First-principles data

Compound  Symmetry  System  Theory  Remark  Largest displacement of a host atom [Å]
NiAs-type PtSb  -  neutral point defect Sb_i, 32-atom cell  GGA-PBE  -  2.191
monoclinic WO3  P21/c  neutral O vacancy (site 2 of 6), 32-atom cell  r²SCAN  -  0.402
In2NP  R3m, no. 160  neutral point defect H_i, 28-atom cell  GGA-PBE  -  0.716
K2Pt4Se3S3  Cm  neutral Li interstitial, 24-atom cell  GGA-PBE  -  0.140
ordered Mg0.25Zn0.75O  P3m1, no. 156  neutral point defect Mg_i, under -2% of biaxial strain in the (0001) plane, 32-atom cell  GGA-PBEsol  -  1.632
corundum-type O3Rh2  -  neutral point defect H_i, 40-atom cell  GGA-PBE  -  0.514
B2Mn  P6/mmm, no. 191  neutral point defect C_i, 24-atom cell  GGA-PBE  not the ground state  0.355
CuAu-ordered Al0.5In0.5As  -  neutral point defect Al_i, under +2.4% of biaxial strain in the (001) plane (on the ordered crystal's own axes), 32-atom cell  GGA-PBEsol  -  0.121